First-principles data

Within r2SCAN, gamma-H2CdO2 (+1% biaxial strain in the (001) plane) is found to have a static dielectric constant of 7.5.

Within r2SCAN, Ag2CaSnCl6 (space group R3, rhombohedral) is found to have a static dielectric constant of 13.9.

K2PtSe2 (space group Immm) was studied in PBEsol, where its static dielectric constant equals 10.1.

Rb2PdSeS (space group C2/m, monoclinic) was studied in PBEsol (remark: doubtful), where its static dielectric constant equals 9.8.